First-principles data

Within r²SCAN, an O atom (bonded to 2 In and 2 Zn; 2.59 Å from the defect) at interstitial H (charge -1; as a hydroxyl; nearest metals Zn at 2.5 Å, In at 2.5 Å, Zn at 2.5 Å, Zn at 2.6 Å and In at 2.7 Å) in amorphous In-Ga-Zn oxide (In:Ga:Zn = 2:1:3) (remark: such values missed their lab check; a learned potential made the glass; it may ionize in a larger cell; metals trap two of the electrons, and in HSE06 such forms are almost never as stable as charge +1) is found to have a C_Q(¹⁷O) of -1.53 MHz and an EFG asymmetry parameter η of 0.67.
Within HSE06 on r²SCAN geometries, an O atom (bonded to 3 In; 2.74 Å from the defect) at an O vacancy with one H 3.4 Å away (charge -1; as H on metal; the missing O was bonded to 3 In and 1 Ga; the metals nearest to the vacant site are In at 1.5 Å, In at 2.0 Å, Ga at 2.2 Å, In at 3.3 Å and Ga at 3.6 Å) in amorphous oxide of In and Ga in the atomic ratio 1:1 (remark: such values missed their lab check; a learned potential made the glass; metals trap two of the electrons, and in HSE06 such forms are almost never as stable as charge +1) is found to have a C_Q(¹⁷O) of 5.24 MHz.
A surface Ni atom (bonded to 6 Al and 4 Ni, and to Cl and W of the adsorbate; level with the adsorbate-free surface's top heavy atom) beside intact adsorbed WCl6 on bare NiAl(110) (coverage 1.08 per nm²) was studied in r²SCAN ΔSCF on r²SCAN+rVV10 geometries (remark: its lab check passed, but had no case like this; partly dissociated, with a bond stretched by over 18%; may be in another magnetic state; at best metastable, as a reacted form is lower), where its Ni 2p3/2 BE (vs. E$_F$, one-point calibration to experiment) equals 852.74 eV, its Ni 2p3/2 binding energy shift relative to the substrate peak equals -0.13 eV, its initial-state term of ΔE$_B$(Ni 2p3/2) relative to the substrate line equals 0.00 eV and its final-state relaxation term in BE(Ni 2p3/2) − BE(substrate Ni 2p3/2) equals -0.13 eV.
Within rev-vdW-DF2 on r²SCAN+rVV10 geometries, one N2 molecule in vitreous CaMgSi$_2$O$_6$ (lowest-energy interstitial site of one cell, centre 2.26 Å from the nearest pristine host atom, shortest contact with the host N···O 2.43 Å) (remark: not checked against measurements; a learned potential made the glass) is found to have a binding energy of the dissolved species in the host (free gas as zero, negative if bound) of 0.68 eV.
The recoil ejection of Hf from the surface of initially bare amorphous HfO2, then modified (O replaced by 2 F: 0.8 per nm²) (kick along the outward normal to the Hf atom, which has 5 Hf-O and 1 Hf-F bonds to the surface and lies 1.08 Å below the highest atom, 1.19 nm² cell at 0 K, one trajectory after a recoil of 19.77 eV, the departing fragment being the kicked atoms with any ligands that hung on them, less any that have broken away) was studied in r²SCAN molecular dynamics (remark: a learned potential made the glass), where its kinetic energy of the departing fragment along the surface normal at t = 109.08 fs equals 2.95 eV, its kinetic energy of the departing fragment along the surface normal at t = 139.98 fs equals 2.18 eV, its kinetic energy of the departing fragment along the surface normal at t = 170.22 fs equals 2.35 eV, its kinetic energy of the departing fragment along the surface normal at t = 207.82 fs equals 1.26 eV and its kinetic energy of the departing fragment along the surface normal at t = 246.99 fs equals 1.26 eV.
An O atom (bonded to 3 In, 1 Ga and 1 Zn; 3.91 Å from the defect) at an O vacancy (charge +2; the missing O was bonded to 2 Ga and 1 Zn; nearest metals Zn at 2.1 Å, Ga at 2.4 Å, Zn at 2.9 Å, Ga at 2.9 Å and In at 3.1 Å) in amorphous InGaZnO4 was studied in r²SCAN (remark: not checked against measurements; a learned potential made the glass; without the cell's charged background, about 0.2 eV higher per unit of positive charge; with the core hole its sign may differ), where its O 1s binding energy shift without final-state effects, relative to the O average in the defect-free film equals 0.30 eV and its change in the atom's initial-state O 1s binding energy on introducing the defect equals 0.21 eV.
Within PBE0-D3(BJ)/SMD//B3LYP-D4, the Ge–Ge bond-breaking reaction of N(CH$_3$)$_4$⁺/OH⁻ with GeH(OH)$_2$-GeH$_3$, a cluster model for germanium, in water (with 3 extra water molecules treated explicitly, 1 mol L⁻¹ preassembled etchant, via an associative pathway) (remark: this method missed its lab check; ωB97M-V's barriers for Ge and SiGe are far above those from measured etch rates) is found to have a ΔG‡ at 25 °C (maximum rise in G from the reactants or any prior minimum) of 63.1 kJ mol⁻¹ and a base-10 logarithm of the per-bond Eyring rate in s⁻¹ at 25 °C and a pre-associated etchant concentration of 1 mol L⁻¹ of 1.7.
An In atom (with a share of the trapped electrons; neighbours O at 2.09, 2.16, 2.27 and 2.50 Å; nearest metal In at 2.92 Å; 1.61 Å from the defect) at an O vacancy holding one H (charge -1; as H on metal; the missing O was bonded to 2 In and 2 Ga; nearest metals In at 1.6 Å, In at 2.1 Å, Ga at 2.2 Å, Ga at 2.3 Å and Zn at 3.4 Å) in amorphous mixed oxide of indium, gallium and zinc in the atomic proportions 2:3:1 was studied in r²SCAN (remark: a learned potential made the glass; metals trap two of the electrons, and in HSE06 such forms are almost never as stable as charge +1), where its change in s-orbital occupation in the atomic sphere relative to the same atom in the defect-free structure equals 0.11.
the vapor-phase reaction of SiH(CH$_3$)$_3$ with SiH$_3$N(CH$_3$)$_2$ to form SiH(CH$_3$)$_2$(N(CH$_3$)$_2$) and SiH$_3$CH$_3$ was studied in transition-state theory with Eckart tunneling on r²SCAN-D4//ωB97X-D3(BJ) (remark: not checked against measurements), where its common logarithm of the high-pressure limiting rate coefficient in cm³ molecule⁻¹ s⁻¹ at 100 °C equals -43.2, its common logarithm of the high-pressure limiting rate coefficient in cm³ molecule⁻¹ s⁻¹ at 200 °C equals -37.5, its common logarithm of the high-pressure limiting rate coefficient in cm³ molecule⁻¹ s⁻¹ at 300 °C equals -33.8 and its common logarithm of the high-pressure limiting rate coefficient in cm³ molecule⁻¹ s⁻¹ at 400 °C equals -31.2.
Within harmonic transition-state theory on rev-vdW-DF2, the reaction MoO2I2* → MoOI2* + O* on Mo(110) precovered with 10.7 NH per nm² (1.12 nm² cell) (remark: this method missed its lab check on clean surfaces' barriers; the saddle has no imaginary mode on a rigid slab; the layer rearranges into a higher form than its reference, and a lower one may exist; may be too fast, as any rise to the separated fragments isn't counted) is found to have a log10(s$_r$) at 300 °C, with s$_r$ the reactive sticking coefficient without blocking by the layer of 0.0.
Within RPBE//r²SCAN+rVV10, the etch step (*Ge)2(*GeCl)GeCl + F(g) → (*Ge)2GeClF + *GeCl• (F• breaking the Ge-Ge dimer bond) on Ge(100)-(2×1):Cl with one Cl on each dimer atom (periodic surface cell, 1.28 nm² in area) (remark: r2SCAN+rVV10 missed its lab check on barriers; a barrierless path may exist; a lower path may exist; any barrier to the etchant's arrival is left out; its electronic state is in doubt; semilocal DFT tends to lower or remove radicals' barriers; the saddle covers only a later part of the step) is found to have a barrier height measured from the initial state of the reaction path of 0.35 eV and an E$_{TS}$ − E$_{separated}$ reactants of -2.40 eV.
A C atom (bonded to 3 H and C) of intact adsorbed Si(nPr)(OMe)3 on pristine TiN(100) (0.56 nm⁻² coverage) was studied in r²SCAN on r²SCAN+rVV10 geometries (remark: the hole is probably overscreened in this small cell), where its final-state Bader charge of C, including the core-hole charge equals -1.15 e and its adsorbate Bader electron gain in the core-hole state (overstates charge transfer) equals 0.61.
The reaction Al* + 3 F* + 3 Hdmae(g) → Al(dmae)3(g) + 3 HF(g) (dmae = 2-dimethylaminoethoxide) at the added Al atom (originally bonded to 5 F) on α-AlF$_3$(01-12) with a single AlF$_3$ ad-unit (periodic surface cell, 1.92 nm² in area) was studied in RPBE//r²SCAN+rVV10 (remark: r2SCAN+rVV10 missed its lab check on which materials etch), where its overall energy of reaction per atom etched equals 2.77 eV.
Within harmonic transition-state theory on rev-vdW-DF2, the reaction Al(Me-amd)(C2H5)* → Al(C2H5)* + Me-amd* on Al-terminated Ni2Al3(10-11) (Me-amd: N,N'-dimethylacetamidinate) (remark: this method missed its lab check on barriers; DFT didn't follow the whole path) is found to have a log₁₀ of the forward rate constant k$_f$ (s⁻¹) at 200 °C of 2.8, a log₁₀ of the forward rate constant k$_f$ (s⁻¹) at 300 °C of 4.7, a log₁₀ of the forward rate constant k$_f$ (s⁻¹) at 400 °C of 6.0 and a log10 of the reverse rate constant in s⁻¹ at 300 °C, per site at unit coverages of 3.4.
Within transition-state theory on RPBE with r²SCAN+rVV10's prefactor, a lone Ti adatom on 1.5% biaxially compressed Au(111) (remark: not checked against measurements; the adatom is metastable, as it's lower once it enters or rearranges the surface; the prefactor is assumed, and may be tenfold off) is found to have a per-path rate constant for adatom exchange with a surface atom at 25 °C of 1.8e+10 s⁻¹ and a per-path rate constant for adatom exchange with a surface atom at 100 °C of 4.9e+10 s⁻¹.
Within HSE06, an interstitial H atom close to the interface of a-Al$_2$O$_3$ with bixbyite-type In$_2$O$_3$(001) (0.4 Å from interface 2 in a-Al$_2$O$_3$, bonded to 1 O for q = +1 and to 1 In for q = -1) (remark: one site in one model; one charge is only metastable; this method missed its lab check; includes rebonding) is found to have a configuration coordinate displacement ΔQ for the +1/-1 transition of 10.8 amu^½ Å.
The reaction O-H* + O-SiHMe2* → (O)2SiMe2* + H2 (later ligand exchange; following O-H* + SiH2Me2 → O-SiHMe2* + H2; the grafted Si is bonded to one O of the surface) on amorphous SiO2 with 4.1 OH per nm² (1.45 nm² cell) was studied in r²SCAN+rVV10 (remark: one patch of a glass that a learned potential made), where its Si-O bond length of the newly formed bond in the product equals 1.68 angstrom and its H-O bond length of the newly formed bond in the product equals 0.97 angstrom.
Within r²SCAN, an O atom (bonded to 1 In and 2 Ga; 3.28 Å from the defect) at an O vacancy holding one H (charge +1; as H on metal; the missing O was bonded to 3 Ga; nearest metals Ga at 1.9 Å, Ga at 2.3 Å, Ga at 2.7 Å, Ga at 2.9 Å and Ga at 2.9 Å) in amorphous oxide of In and Ga in the atomic ratio 1:2 (remark: such values missed their lab check; a learned potential made the glass) is found to have a C_Q(¹⁷O) of -5.14 MHz and an EFG asymmetry parameter η of 0.65.
Within B3LYP-D4/C-PCM, the NH$_3$-promoted aqueous-phase hydrolysis of the Si-Ge linkage in the Si(GeH$_3$)$_2$(OH)-GeH$_3$ cluster representing SiGe (direct mechanism with no adduct intermediate, 3 additional explicit waters, etchant concentration 1 mol/L) (remark: this method missed its lab check; ωB97M-V's barriers for Ge and SiGe are far above those from measured etch rates) is found to have a ΔG at 25 °C from the lower to the upper of the two points defining the ωB97M-V barrier of 68.6 kJ mol⁻¹.
Within rev-vdW-DF2, the surface step MoI$_4$* + SiI$_3$* → MoI$_3$* + SiI$_4$* on the silicon-terminated (110) face of Mo$_5$Si$_3$ (remark: close to its periodic image, so may depend on the cell's size; the saddle is only one stage's, and another may be higher; a much lower path may exist; DFT didn't follow the whole path) is found to have a ΔE$_{ZPE}$‡ for the forward reaction of 0.00 eV.
the reactant complex of the gas-phase protolysis TaH2(CH3O)Cp2 + CH3OH → TaH(CH3O)2Cp2 + H2 (2S+1 = 1) was studied in PW6B95-D3(BJ)//ωB97X-D3(BJ) (remark: not checked against measurements), where its enthalpy change from the free reactants at 298 K equals -43.2 kJ mol⁻¹.
Within HSE06, the Zn$_{\mathrm{Al}}$–Zn$_{\mathrm{Al}}$ center in 2H-AlN (charge +1, spin 3/2, about Cs symmetry, nucleus: Zn with 4 N at 1.93 to 2.17 Å, part of the defect, 2.17 Å from the atom with the most spin, mean of 2 alike) (remark: the isotropic part lacks core polarization) is found to have an isotropic hyperfine coupling constant of ⁶⁷Zn of -36.7 MHz and a ⁶⁷Zn anisotropic hyperfine constant b (A∥ = a + 2b) of -1.99 MHz.
Within HSE06//r²SCAN+rVV10, a single Ti adatom on diamond(111) passivated by one H per top-layer C atom (remark: the same calculation in r2SCAN+rVV10 missed its lab check on barriers; a barrier under about 0.01 eV isn't resolved) is found to have a hopping diffusion barrier E$_{hop}$ along the lowest-barrier direction of 0.004 eV.
Within r²SCAN, a K$_{\mathrm{Al}}$ center in monoclinic scandium aluminum nitride ScAl$_7$N$_8$ (space group No. 8) (atomically ordered alloy, substitution at the 2a Wyckoff site, 4 neighbouring N atoms, average site–N distance 1.91 Å) is found to have a minimum K–N interatomic distance in charge state -1 of 2.33 angstrom, an off-center distance of the K dopant, charge state -1 of 0.21 angstrom, a minimum K–N interatomic distance in charge state -2 of 2.38 angstrom and an off-center distance of the K dopant, charge state -2 of 0.09 angstrom.